[r2SCAN+rVV10] zinc-blende CdS (F-43m) (remark: or more): closest approach in energy of the next band to the lowest conduction band in the vicinity of the CBM = 5.00 eV, energy separation to the next conduction band at the CBM = 5.00 eV
[r2SCAN meta-GGA] cubic perovskite SrGeO3 (remark: or more): closest approach in energy of the next band to the lowest conduction band in the vicinity of the CBM = 5.00 eV, energy separation to the next conduction band at the CBM = 5.00 eV